| crystal | system | theory | remark | bond dissociation energy at 0 K [eV] |
|---|---|---|---|---|
| the gas-phase dissociation AlBrI → AlBr + I | - | r2SCAN-D4//ωB97X-D3(BJ) | not checked against measurements | 1.93 |
| cleavage of the CH₃CCl₂–Cl bond in gas-phase CH₃CCl₃ | parent molecule: 1,1,1-trichloroethane | r2SCAN-D4//ωB97X-D3(BJ) | not checked against measurements | 2.93 |
| Ni(CO)₂(N₂) → Ni(CO)(N₂) + CO (gas phase) | - | PBE0-D3(BJ)//ωB97X-D3(BJ) | not checked against measurements | 1.37 |
| gas-phase dissociation AlMe(O2CH) → Al(O2CH) + CH3 | - | CCSD(T)//ωB97X-D3(BJ) | not checked against measurements | 1.82 |
| Rh(OH) → Rh + OH (gas phase) | - | B2GP-PLYP-D3(BJ)//ωB97X-D3(BJ) | not checked against measurements; a ground state's spin is unsure; an atom's spin-orbit lowering may be too small | 2.95 |
| gas-phase dissociation SiCl3(OMe) → SiCl2(OMe) + Cl | - | CCSD(T)//ωB97X-D3(BJ) | not checked against measurements | 4.84 |
| gas-phase dissociation Sn(NMe2)4 → Sn(NMe2)3 + NMe2 | - | ωB97M-V//ωB97X-D3(BJ) | not checked against measurements | 2.42 |
| gas-phase dissociation TaMe2 → TaMe + CH3 | - | B2GP-PLYP-D3(BJ)//ωB97X-D3(BJ) | not checked against measurements; spin-contaminated | 3.02 |
| GeF₃(OH) → GeF₃ + OH (gas phase) | - | r2SCAN-D4//ωB97X-D3(BJ) | not checked against measurements | 4.21 |
| gas-phase dissociation GaMe3(NH3) → GaMe3 + NH3 | - | CCSD(T)//ωB97X-D3(BJ) | not checked against measurements | 0.69 |
| gas-phase dissociation Ga(NMe2)3 → Ga(NMe2)2 + NMe2 | - | B2GP-PLYP-D3(BJ)//ωB97X-D3(BJ) | not checked against measurements | 3.21 |
| the gas-phase dissociation GeCl(OH) → Ge(OH) + Cl | - | r2SCAN-D4//ωB97X-D3(BJ) | not checked against measurements | 4.33 |
| gas-phase dissociation SiH(NEt2) → Si(NEt2) + H | - | r2SCAN-D4//ωB97X-D3(BJ) | not checked against measurements | 3.07 |
| cleavage of the CHCl₂–H bond in gas-phase CH₂Cl₂ | - | B2GP-PLYP-D3(BJ)//ωB97X-D3(BJ) | not checked against measurements | 3.97 |
| the gas-phase dissociation WF4Cl2 → WF4Cl + Cl | - | PBE0-D3(BJ)//ωB97X-D3(BJ) | not checked against measurements | 2.96 |
| gas-phase dissociation ZnMe(hmds) → Zn(hmds) + CH3 | hmds: bis(trimethylsilyl)amido | PBE0-D3(BJ)//ωB97X-D3(BJ) | not checked against measurements | 3.18 |
| gas-phase dissociation HfCpF3 → HfCpF2 + F | - | PBE0-D3(BJ)//ωB97X-D3(BJ) | not checked against measurements | 6.57 |
| gas-phase dissociation LaH(NHMe)2 → La(NHMe)2 + H | - | B2GP-PLYP-D3(BJ)//ωB97X-D3(BJ) | not checked against measurements | 2.79 |
| the gas-phase dissociation Mo(NtBu)Cl2 → Mo(NtBu)Cl + Cl | - | ωB97M-V//ωB97X-D3(BJ) | not checked against measurements | 4.24 |
| cleavage of the RuFCl₂–F bond in gas-phase RuF₂Cl₂ | - | ωB97M-V//ωB97X-D3(BJ) | not checked against measurements; a ground state's spin is unsure | 3.08 |
| the gas-phase dissociation Si(O)HMe → Si(O)H + CH3 | - | r2SCAN-D4//ωB97X-D3(BJ) | not checked against measurements | 3.31 |
| C₂F₃Br → CFBr + CF₂ (gas phase) | parent molecule: bromotrifluoroethylene | PBE0-D3(BJ)//ωB97X-D3(BJ) | not checked against measurements | 3.88 |
| cleavage of the HOCO₂–H bond in gas-phase CO(OH)₂ | parent molecule: carbonic acid | CCSD(T)//ωB97X-D3(BJ) | not checked against measurements | 4.72 |
| gas-phase dissociation Ti(MeCp)Br3 → Ti(MeCp)Br2 + Br | - | r2SCAN-D4//ωB97X-D3(BJ) | not checked against measurements | 3.25 |
| the gas-phase dissociation RuF(CO)2 → RuF(CO) + CO | - | r2SCAN-D4//ωB97X-D3(BJ) | not checked against measurements | 2.64 |
| cleavage of the GeI₃–Cl bond in gas-phase GeClI₃ | - | r2SCAN-D4//ωB97X-D3(BJ) | not checked against measurements | 3.39 |
| gas-phase dissociation GeCl2(PMe3) → GeCl2 + PMe3 | - | ωB97M-V//ωB97X-D3(BJ) | not checked against measurements | 1.07 |
| the gas-phase dissociation SiCl2(py) → SiCl2 + pyridine | py: pyridine | PBE0-D3(BJ)//ωB97X-D3(BJ) | not checked against measurements | 1.10 |
| gas-phase dissociation SrCp → Sr + Cp | - | CCSD(T)//ωB97X-D3(BJ) | not checked against measurements | 2.98 |
| AlCl₂(PH₃) → AlCl₂ + PH₃ (gas phase) | - | r2SCAN-D4//ωB97X-D3(BJ) | not checked against measurements | 0.59 |
| gas-phase dissociation IrCp(CO)(py) → IrCp(py) + CO | py: pyridine | B2GP-PLYP-D3(BJ)//ωB97X-D3(BJ) | not checked against measurements | 1.32 |
| gas-phase dissociation InH(NMe3) → In(NMe3) + H | - | ωB97M-V//ωB97X-D3(BJ) | not checked against measurements | 2.66 |